Calculated properties

* Co-Pt-Ni compound Co4Pt5Ni (space group #123), (110) slab, 5.7 Å slab: PBEsol work function Φ 5.3 eV
* Ni-Au-In compound Ni3Au2In2 (space group #166), (0001) slab, 6.7 Å slab: r2SCAN+rVV10 (remark: doubtful) average DOS within approximately ±0.2 eV of the Fermi level 0.540 states/eV per atom
* Sn4PtS8Se2 (space group P3m1), As substituting for Se (next to 3 Pt), 1 in 6: r2SCAN+D3(BJ) lattice parameter a 3.686 Å, cell parameter along the c axis 28.65 Å, average distance from the dopant site to its 3 nearest neighbors 2.443 Å, relative variation of the volume per atom -1.108 %
* Mn3Cr4Fe3CoSi5 (space group #160): MACE-MPA-0 (machine-learned potential) elastic constant C44 84.48 GPa, ω_max(Γ) of the simulation cell 381.0 1/cm, mixing enthalpy with respect to R3m Mn3Cr5Fe3Si5 and R3m Mn3Fe3Co5Si5 -8.958 meV atom⁻¹, Hill-averaged Poisson ratio 0.271, polycrystalline P-wave velocity 6.609 km s⁻¹, isotropic aggregate VS 3.704 km s⁻¹